First-principles data

reaction Ir(acac)(CO)2(g) + 12 N2O(g) → Ir(s) + 7 CO2(g) + 3/2 H2(g) + 12 N2(g) + 2 H2O(g), acac: acetylacetonate by r²SCAN+rVV10//rev-vdW-DF2 (remark: this method missed its lab check, putting depositions too far uphill) → reaction energy (electronic) -29.50 eV, ΔrG at 200 °C, pi = 1 bar for every gas -36.70 eV, ΔrG at 300 °C, pi = 1 bar for every gas -38.02 eV, ΔrG at 400 °C, pi = 1 bar for every gas -39.37 eV
reaction Mo(C6H6)(CO)3(g) + O3(g) → Mo(s) + C6H6(g) + 3 CO2(g) by rev-vdW-DF2 (remark: this method missed its lab check, putting depositions too far uphill) → reaction energy (electronic) -8.56 eV, ΔrG at 200 °C, pi = 1 bar for every gas -9.63 eV, ΔrG at 300 °C, pi = 1 bar for every gas -9.87 eV, ΔrG at 400 °C, pi = 1 bar for every gas -10.09 eV
reaction Ru(Me-amd)2(CO)2(g) + 4 HCOOH(g) → Ru(s) + 4 HCN(g) + 10 CO(g) + 11 H2(g), Me-amd: N,N'-dimethylacetamidinate by r²SCAN+rVV10//rev-vdW-DF2 (remark: this method missed its lab check, putting depositions too far uphill) → reaction energy (electronic) 21.11 eV, ΔrG at 200 °C, pi = 1 bar for every gas 4.83 eV, ΔrG at 300 °C, pi = 1 bar for every gas 2.09 eV, ΔrG at 400 °C, pi = 1 bar for every gas -0.67 eV
reaction AlH3(N(CH3)3)(g) + 1/2 [RhCl(CO)2]2(g) → Rh(s) + AlCl(g) + N(CH3)3(g) + 2 CO(g) + 3/2 H2(g) by optB88-vdW//rev-vdW-DF2 (remark: this method missed its lab check, putting depositions too far uphill) → reaction energy (electronic) 2.05 eV, ΔrG at 200 °C, pi = 1 bar for every gas -0.76 eV, ΔrG at 300 °C, pi = 1 bar for every gas -1.29 eV, ΔrG at 400 °C, pi = 1 bar for every gas -1.83 eV
reaction Mo(PF3)6(gas) + 2 SiH4(gas) ⟶ MoSi2(solid) + 6 PF3(gas) + 4 H2(gas) by rev-vdW-DF2 (remark: this method missed its lab check, putting depositions too far uphill) → reaction energy (electronic) 1.24 eV, ΔrG at 200 °C, pi = 1 bar for every gas -4.14 eV, ΔrG at 300 °C, pi = 1 bar for every gas -5.15 eV, ΔrG at 400 °C, pi = 1 bar for every gas -6.15 eV
the reaction 2 Ni(acac)2(g) + 1/2 Si2Cl6(g) + 31/2 H2(g) → Ni2Si(s) + 10 C2H4(g) + 3 HCl(g) + 8 H2O(g), acac: acetylacetonate by optB88-vdW//rev-vdW-DF2 (remark: this method missed its lab check, putting depositions too far uphill) → reaction energy (electronic) 2.45 eV, ΔrG at 200 °C, pi = 1 bar for every gas -0.12 eV, ΔrG at 300 °C, pi = 1 bar for every gas -0.99 eV, ΔrG at 400 °C, pi = 1 bar for every gas -1.81 eV
reaction Ta(CH3O)5(g) + 2 SiHCl3(g) → TaSi2(s) + 5 CO(g) + 11/2 H2(g) + 6 HCl(g) by rev-vdW-DF2 (remark: this method missed its lab check, putting depositions too far uphill) → reaction energy (electronic) 14.80 eV, ΔrG at 200 °C, pi = 1 bar for every gas 4.46 eV, ΔrG at 300 °C, pi = 1 bar for every gas 2.70 eV, ΔrG at 400 °C, pi = 1 bar for every gas 0.94 eV